DFT results

| Compound | Symmetry | System | Method | Remark | Result |
|---|---|---|---|---|---|
| MnCu₂Zn | P4/mmm | -1.5% biaxial strain in the (001) plane | MACE-MPA-0 (machine-learned potential) | doubtful: it relaxed to a cell whose proportions differ from the given one's by over 8% | volume 13.1 Å³/atom |
| Pb₂MgSeTe₂ | I4/mmm | on the lattice of Pb2CdSeTe2 | HSE06 | - | calculated smallest direct gap 1.571 eV |